Computed values

r2SCAN with a full core hole gives an O atom (of a hydroxyl; neighbours Ga at 2.04 Å (which has 5 O), Zn at 2.16 Å (5 O), In at 2.18 Å (6 O); H at 1.001 Å; 1.0 Å from the defect) at interstitial H (charge +1; as a hydroxyl; nearest metals Zn at 2.3 Å, Ga at 2.4 Å, Zn at 2.4 Å, In at 2.6 Å and Zn at 2.7 Å) in amorphous phase of InGaZnO4 (3 K/ps quench) (1 eV broadening, energy scale calibrated to ZnO's measured peak) (remark: not checked against measurements; a learned potential made the glass) a X-ray absorption cross section at the single peak of the oxygen K edge of 1.29 Mb.